Crystal & Symmetry & Case & Theory & Remark & Result \\
\hline
(11-20)-oriented trigonal KMgSbCl$_{6}$ surface & #149 & 13.4 Å slab & HSE06 hybrid DFT & - & electron affinity 3.06 eV \\
cubic HfPtNiIn & #216 & - & DFT (PBEsol) & - & elastic constant C44 75.07 GPa; Poisson's ratio (Hill average) 0.396 \\
LiFeHf2O6 & R3 & - & HSE06 hybrid DFT & - & bulk modulus 148 GPa \\
triclinic K$_{2}$Ag$_{2}$TiS$_{4}$ & #1 & - & mBEEF & doubtful: it includes the strain energy of another functional's geometry & formation energy -1.02 eV/atom \\
tetragonal KNaTlPO$_{4}$ & #82 & - & MS0 & - & electron effective mass 0.82 m_e \\
rhombohedral In$_{6}$AlN$_{7}$ & #160 & - & PET-OMat-S (machine-learned potential) & - & shear modulus (Hill average) 58.77 GPa; Young's modulus (Hill average) 152.6 GPa; elastic constant C11 215.2 GPa; elastic constant C12 85.29 GPa; elastic constant C13 70.09 GPa; elastic constant C33 253.2 GPa \\
orthorhombic Hf$_{3}$Zr$_{2}$MnGaSb$_{2}$ & #38 & - & DFT (PBEsol) & - & density 9.774 g/cm³; mean distance to the nearest neighbour 2.781 Å; lattice constant a 3.828 Å; lattice constant b 13.00 Å; lattice constant c 7.418 Å; mean distance from Zr to its 11 nearest neighbours 3.132 Å \\
monoclinic LiCaGaN$_{2}$ & #14 & Co dopant on a Li site, 12.5% Co-doped & PBEsol+DMFT & - & largest lasting moment of a d shell in the paramagnet 1.868 μB; largest instantaneous moment of a d shell 1.947 μB \\
hexagonal SrZn$_{2}$ & #194 & - & DFT (PBEsol) & - & lattice constant a 5.770 Å; lattice constant c 8.890 Å; density 5.659 g/cm³; mean distance to the nearest neighbour 2.879 Å; shortest distance between two atoms 2.705 Å \\
orthorhombic ScZrZn$_{2}$ & #63 & - & r2SCAN meta-GGA & - & density of states within about 0.2 eV of the Fermi level 0.737 states/eV per atom \\
Ti2InS & R3m & B substituting for S, 1 in 7 & MS0 & - & density of states within about 0.4 eV of the Fermi level 0.645 states/eV per atom \\
tetragonal Sc$_{2}$HfIn$_{3}$ & #123 & - & DFT (PBEsol) & - & density of states within about 0.2 eV of the Fermi level 0.951 states/eV per atom \\
Nb4MoGe3 & I4/mcm & (101) surface, 6.8 Å film & r2SCAN meta-GGA & - & mean distance to the nearest neighbour 2.628 Å; distance between the film's outermost nuclei 5.553 Å; shortest distance between two atoms 2.570 Å \\
Li2ScMnS4 & P2/m & Cd substituting for Sc, 1 in 4 & HSE12s & - & density of states within about 0.4 eV of the Fermi level 0.147 states/eV per atom; spin polarisation near the Fermi level 86.32 %; net spin moment of the cell 15 μB; largest spin moment on one atom 4.179 μB \\
tetragonal Sr$_{2}$Au$_{3}$Zn$_{4}$Sn & #115 & - & DFT (PBEsol) & - & density of states within about 0.4 eV of the Fermi level 0.431 states/eV per atom \\
tetragonal ordered Mg$_{0.5}$Hg$_{0.5}$Te & #115 & neutral Li interstitial, vs. pure elements, 32 atoms/cell & HSE06 hybrid DFT & doubtful: it includes the strain energy of another functional's geometry & formation energy -0.46 eV \\
trigonal Sc$_{3}$RhGa$_{3}$Si$_{2}$ & #157 & Mg dopant on a Sc site, on 1 of 9 sublattice sites & DFT (PBEsol) & - & density of states within about 0.4 eV of the Fermi level 0.310 states/eV per atom \\
Zn3PbSe4 & Pm-3m & - & r2SCAN+SOC & - & calculated band gap 0.00 eV \\
ZnInGeAs3 & Cm & (010) surface, 8.2 Å film & r2SCAN meta-GGA & - & ionization potential 5.11 eV \\
monoclinic Ga$_{4}$C$_{3}$ & #12 & - & HLE16 & - & onset of strong absorption (10 per μm) 2.537 eV; reflectance at 589 nm 31.78 %; refractive index at 589 nm 3.576; extinction coefficient at 589 nm 0.157; refractive index at 193 nm 2.625; extinction coefficient at 193 nm 2.170 \\
Ge2As2Te5 & P-3m1 & Nb substituting for As, 1 in 8 & r2SCAN+rVV10 & - & substitution energy -0.78 eV \\
SrGe$_{2}$As$_{2}$ & - & ultrathin sheet & DFT-LDA & - & electron affinity 4.02 eV \\
AsP & - & Pb dopant on an As site in a sheet, on 1 of 16 sublattice sites & PBEsol+D3(BJ) & doubtful: it includes the strain energy of another functional's geometry & substitution energy 1.14 eV \\
cubic BaSrCaFeO$_{6}$ & #216 & - & HSE06 hybrid DFT & - & density of states within about 0.4 eV of the Fermi level 0.260 states/eV per atom; spin polarisation near the Fermi level -99.73 %; largest spin moment on one atom 2.629 μB \\
tetragonal MgY$_{2}$Ga$_{2}$ & #127 & - & PET-OMAD-S (machine-learned potential) & - & formation energy -0.60 eV/atom \\
CaGeO3 perovskite & Pnma & - & HSE06 hybrid DFT & - & calculated widest gap near the Fermi level 3.888 eV; calculated gap between filled and empty levels 3.888 eV \\
tetragonal CaMg$_{4}$Au$_{2}$ & #136 & - & PET-MAD-S 1.6 (machine-learned potential) & - & elastic constant C44 33.00 GPa; Poisson's ratio (Hill average) 0.326; longitudinal speed of sound in a polycrystal 3.920 km/s; transverse speed of sound in a polycrystal 1.992 km/s; elastic Debye temperature 237.5 K \\
Mn6BSiGe & P-6 & - & r2SCAN meta-GGA & - & density of states within about 0.4 eV of the Fermi level 0.502 states/eV per atom; spin polarisation near the Fermi level -25.79 %; largest spin moment on one atom 3.245 μB; energy of mixing from Mn6BGe2 and Mn6BSi2 in the P-62m structure 2.469 meV/atom \\
orthorhombic ordered Sn$_{0.25}$Si$_{0.25}$Ge$_{0.5}$ & #26 & - & r2SCAN meta-GGA & - & lattice constant a 4.095 Å; lattice constant b 7.117 Å; lattice constant c 6.778 Å \\
CeOsSi3 & I4mm & (100) surface, 8.3 Å film & HSE06 hybrid DFT & - & density of states within about 0.2 eV of the Fermi level 0.546 states/eV per atom \\
Al2B4N5P & R3 & sheet, 2 layers & HSE06+D3 & doubtful & electron affinity 4.04 eV \\
cubic CoPt$_{3}$ & #221 & Ta dopant on a Co site, on 1 of 8 sublattice sites & r2SCAN meta-GGA & - & spin polarisation near the Fermi level -12.41 %; largest spin moment on one atom 2.338 μB \\